RPA@PBEsol predicts that CoNiRuW (Pmmm, No. 47) (remark: doubtful: it includes the strain energy of another functional's geometry) has a formation enthalpy of 0.0 eV/atom.
HSE06 gives CCuLa2Ni (P4/mmm, No. 123) a bulk modulus B of 86 GPa.
HSE06 gives Ba2CdH6 (Fm-3m, No. 225) an elastic tensor component C44 of 25.16 GPa, a ν_VRH of 0.212, a longitudinal sound velocity v_l (polycrystalline) of 3.826 km s⁻¹, a polycrystalline shear wave velocity of 2.314 km s⁻¹ and a θ_D from elastic constants of 308.0 K.
PBEsol gives Fe2InTi3 (P4/mmm, No. 123) a N(E) within ~0.4 eV of E_F of 0.699 states/eV per atom and a max. Γ phonon freq. (computed cell) of 341.6 cm^-1.
MS0 gives NTi2Zn (P63/mmc, No. 194) (uniaxial strain ε = +2.4% along [1-100]) a N(E) within ~0.2 eV of E_F of 0.440 states/eV per atom.
SevenNet-0 (machine-learned potential) gives Ba4C3F (Pm-3m) (remark: doubtful: the cell is unstable against strain in DFT) a bulk modulus B of 46 GPa.
r2SCAN gives TaAgGa2 (P4/mmm) a formation enthalpy of 0.0 eV/atom.
r2SCAN predicts that Cd2Zn2SeTe3 (R3m) has a reciprocal of the direction-averaged inverse hole effective mass of 0.273 m0.